[TASK] orthorhombic Mg₈SeTe₇ (space group Fmm2), under biaxial strain of -0.75% in the (100) plane: directionally averaged hole effective mass (harmonic mean) = 0.596 m_0